DFT results

Q: What does HSE06 ΔSCF give for a Zr atom (bonded to 6 O at 1.98 to 2.39 Å; 3.7 Å into the amorphous Hf0.5Zr0.5O2 from the SiO2/Hf0.5Zr0.5O2 interface nearest the channel's lower face) in a stack of Hf0.5Zr0.5O2/SiO2 gate stack on Si(001) (remark: atoms' shifts narrowly missed their lab check; one small model of the interface; a final state kept from drawing electrons into an empty level)?
A: The core-level Zr 3d binding-energy shift (relative to the mean line inside the amorphous Hf0.5Zr0.5O2) is -0.26 eV.

Q: What does ωB97M(2)//PBE0-D3(BJ) give for the gas-phase reaction Fe(thd)2 → Fe(thd) + thd (thd: 2,2,6,6-tetramethyl-3,5-heptanedionato) (remark: not checked against measurements; a ground state's spin is unsure)?
A: The bond dissociation enthalpy at 298 K is 480.8 kJ/mol.

Task: estimate the DFT (PBEsol) result for the band of the symmetric N-H stretch of weakly hydrogen-bonded NH2 bonded to Si (2 modes per cell) at the reacting site after the step N-H* + Si(nPr)Cl3 → N-Si(nPr)Cl2* + HCl on β-Si3N4(0001) with 6.0 NH2 and 6.0 NH per nm² (1.5 nm² cell) (remark: not checked against measurements; the product may have lower forms).
Answer: infrared intensity (per cell, field normal to the surface) 2.6 km/mol

Q: What does r2SCAN+rVV10 give for the reaction O-H* + Ta(NtBu)(NMe2)3 → O-Ta(NHtBu)(NMe2)3* (Ta(NtBu)(NMe2)3 = (tert-butylimido)tris(dimethylamido)tantalum) on a-SiO2 with a surface OH coverage of 4.1 per nm² (1.45 nm² supercell) (remark: not checked against measurements; one patch of a glass that a learned potential made; the reference surface relaxed to a lower form; the slab has a lower form)?
A: The reaction energy (from the separated reactants to the adsorbed products) is -2.49 eV.

Task: estimate the B2GP-PLYP-D3(BJ)//ωB97X-D3(BJ) result for the gas-phase dissociative electron attachment e⁻ + NiCp(allyl) → Ni(allyl)⁻ + Cp (remark: not checked against measurements).
Answer: thermochemical threshold energy at 0 K 3.64 eV

Task: estimate the CCSD(T)//ωB97X-D3(BJ) result for the gas-phase DEA reaction MoCl2Br + e⁻ → MoClBr⁻ + Cl (remark: not checked against measurements).
Answer: thermochemical threshold energy at 0 K 1.34 eV

Q: What does a mean-field microkinetic model on optB88-vdW//rev-vdW-DF2 (worse than guessing on published processes) give for RuF5/Al(CH3)3 thermal ALD of RuAl (RuF5 dosed first) on Al-terminated RuAl(100) (doses: 10 Pa for 2 s then 100 Pa for 10 s, with 5 s purges) (remark: this model missed its lab check; saturation is unsure, as dense layers rebuild the surface; no growth of RuAl, with solid C favoured; that may be false, as this functional puts deposition too far uphill)?
A: The net Al growth per cycle (200 °C) is 0.00 atoms/nm² and the net Ru growth per cycle (200 °C) is 0.00 atoms/nm².

Q: What does r2SCAN+rVV10 give for O_Se in free-standing monolayer InSe?
A: The most stable charge with Fermi level in mid gap is 0.00 e.

Q: What does RPBE//rev-vdW-DF2 give for the reaction 3/2 Zn(C2H5)2(g) + RuOF4(g) → Ru(s) + 3/2 ZnF2(g) + 1/2 CF2O(g) + 5/2 C2H6(g) + 1/2 CO(g) (remark: this method missed its lab check, putting depositions too far uphill)?
A: The electronic reaction energy is -5.09 eV, the reaction free energy with each gas at 1 bar (200 °C) is -6.59 eV, the reaction free energy with each gas at 1 bar (300 °C) is -6.89 eV and the reaction free energy with each gas at 1 bar (400 °C) is -7.19 eV.

Q: What does DFT (r2SCAN) give for the Ti-Ti pair (Ti on Al's site) in NiAl in Pm-3m (CsCl type structure, 108-site supercell) (remark: not checked against measurements; may not be converged with the k-mesh; only an order of magnitude, with no vibrational entropy)?
A: The log10 of the equilibrium pairing constant (the pairs' concentration over the product of the lone atoms', all per host atom, in dilute solution at 100 °C) is 1.7 and the log10 of the equilibrium pairing constant (the pairs' concentration over the product of the lone atoms', all per host atom, in dilute solution at 400 °C) is 1.4.

Q: What does PBEsol ΔSCF on r2SCAN+rVV10 geometries give for a C atom (bonded to 2 H, C and S) of intact adsorbed BuSH on bare Cu(111) slab (θ = 1.14 nm⁻²) (remark: not checked against measurements)?
A: The core-level C 1s binding-energy shift (relative to C bonded to 2 H, C and S in gaseous BuSH, after adding the adsorbate-free surface's work function) is -1.13 eV.

Task: estimate the RPBE//rev-vdW-DF2 result for the reaction dmbd* → CH3C(CH)C(CH2)CH3* + H* on Ru/Si-terminated CsCl-type RuSi(110) (dmbd: 2,3-dimethylbutadiene).
Answer: activation barrier from the adsorbed reactant 1.36 eV and energy of the transition state relative to the gas-phase reactant 1.46 eV

Task: estimate the r2SCAN+rVV10 result for layered hexagonal (held flat) Al0.83Sc0.17N with Lu on 2.08% of the cation sites (stress-free, one quasi-random Al39Sc8LuN48 cell).
Answer: volume per cation site 20.83 Å³ and c/a ratio 1.253

Task: estimate the rev-vdW-DF2//r2SCAN+rVV10 result for the reaction O(g) → O(surface) on initially unpassivated platinum (111) surface with oxygen adsorbed to an areal density of 22.5 atoms/nm² (0.80 nm² surface cell) (remark: r2SCAN+rVV10 missed its lab check; a rebuilt layer, which a real surface needn't reach; r2SCAN+rVV10's magnetism here may be an artefact).
Answer: mean reaction energy (from zero up to this coverage) -3.89 eV

Task: estimate the ωB97X-D3(BJ) result for the metathesis reaction IrF6 + SiH2Cl2 → IrClF5 + SiH2ClF in the gas phase.
Answer: Ir-F distance (reacting bond in the first reactant) 1.83 Å, Ir-F Mayer bond order (reacting bond in the first reactant) 0.96, Hirshfeld charge on the Ir in the first reactant 0.87 e, Si-Cl distance (reacting bond in the second reactant) 2.04 Å, Si-Cl Mayer bond order (reacting bond in the second reactant) 1.18 and Hirshfeld charge on the Si in the second reactant 0.35 e

Task: estimate the DFT (r2SCAN) result for a Ga atom (bonded to 4 O; 2.42 Å from the defect) at an O vacancy (charge +2; the missing O was bonded to 1 Ga and 3 Zn; nearest metals Zn at 2.2 Å, Zn at 2.4 Å, Ga at 2.4 Å, Zn at 2.6 Å and Ga at 3.1 Å) in amorphous In-Ga-Zn oxide (In:Ga:Zn = 1:1:4) (remark: not checked against measurements; a learned potential made the glass; without the cell's charged background, about 0.2 eV higher per unit of positive charge; with the core hole its sign may differ).
Answer: initial-state Ga 1s binding-energy shift (relative to its element's mean in the defect-free film) 0.18 eV and initial-state Ga 1s binding-energy shift (relative to the same atom without the defect) 0.34 eV

Q: What does DFT-LDA give for perovskite BaTiO3 with 3 Hf for Ti in 8 formula units (one quasi-random cell, stress-free, space group Cm, pseudocubic axes a ≤ b ≤ c) (remark: the same calculation in PBEsol on the r2SCAN+rVV10 structure missed its lab check)?
A: The optical permittivity along a is 5.53, the optical permittivity along b is 5.40 and the optical permittivity along c is 5.40.

Q: What does r2SCAN-D4//ωB97X-D3(BJ) give for the gas-phase dissociation SiF(NH2) → Si(NH2) + F (remark: not checked against measurements)?
A: The bond dissociation energy at 0 K is 6.21 eV.

Task: estimate the rev-vdW-DF2 result for the dissociation step *Mo(CH3)Cl → *MoCl + *CH3 on the (110) facet of Mo (remark: this method missed its lab check).
Answer: activation barrier from the adsorbed reactant 0.81 eV

Q: What does DFT (r2SCAN) give for an O atom (bonded to 2 In and 1 Ga; to 2 In and 2 Ga without the defect; 2.37 Å from the defect) at interstitial H (charge -1; as a hydroxyl; nearest metals Ga at 2.4 Å, Zn at 2.7 Å, In at 2.7 Å, Ga at 2.9 Å and Ga at 3.0 Å) in non-crystalline InGaZnO4 (remark: not checked against measurements; a learned potential made the glass; metals trap two of the electrons, and in HSE06 such forms are almost never as stable as charge +1; includes a lasting rearrangement of the glass; without the cell's charged background, about 0.2 eV higher per unit of positive charge; with the core hole its sign may differ)?
A: The initial-state O 1s binding-energy shift (relative to its element's mean in the defect-free film) is -0.16 eV and the initial-state O 1s binding-energy shift (relative to the same atom without the defect) is -0.78 eV.

Q: What does harmonic transition-state theory on r2SCAN+rVV10//rev-vdW-DF2 give for Me-amd loss from adsorbed Al(Me-amd)I2, giving AlI2* + Me-amd*, on Al/Co-terminated CoAl(110) (Me-amd: N,N'-dimethylacetamidinate) (remark: the same calculation in rev-vdW-DF2 missed its lab check on barriers; a bond is so stretched that an adsorbate may be little more than its pieces; the energy of spin polarization is rev-vdW-DF2's; close to its periodic image, so may depend on the cell's size; only an estimate, as no saddle converged; the slab's lower magnetic state isn't used; further bonds break past the saddle)?
A: The log10 of the backward rate constant in s⁻¹ (300 °C, per site at unit coverages) is -7.5.

Q: What does RPBE ΔSCF on r2SCAN+rVV10 geometries give for a Cl atom (bonded to B) of intact adsorbed BCl3 on Ir(111) surface with a 1/4 ML (2×2) oxygen overlayer in fcc hollow sites (θ = 0.98 nm⁻²) (remark: its lab check passed, but had no case like this; partly dissociated, with a bond stretched by over 18%; a bond of the surface opens)?
A: The core-level Cl 2p3/2 binding energy (from the Fermi level, calibrated to one measured line) is 198.58 eV.

Q: What does r2SCAN-D4//ωB97X-D3(BJ) give for the gas-phase oxidative addition Rh(EtCp)(CO) + NH3 → RhH(EtCp)(NH2)(CO) (remark: the same calculation in ωB97M-V missed its lab check on transition metals' reaction enthalpies)?
A: The reaction enthalpy at 298 K is -78.2 kJ/mol.

Task: estimate the B2GP-PLYP-D3(BJ)//ωB97X-D3(BJ) result for the ionizing collision of an electron with a free NOI molecule producing NI + O⁺ + 2e (remark: not checked against measurements).
Answer: thermochemical threshold energy at 0 K 19.06 eV